{"formula": "bixbyite In₂O₃", "sg": "Ia3̄, cubic", "case": "C dopant on an O site, charge +3, spin 1/2, about C1 symmetry, nucleus: In with 6 O at 2.13 to 2.20 Å, 6.4 Å from the atom with the most spin", "xc": "PBEsol on HSE06 geometries", "remark": "this charge is never the stable one", "quadrupole coupling eQVzz/h of ¹¹⁵In [MHz]": -114, "net spin on the atom (in its Voronoi cell) [electrons]": 0.005}